NaBa4Ga2B8O18Br3 (space group P4_2nm) | r²SCAN with spin–orbit coupling | r2SCAN E_g w/ SOC 4.11 eV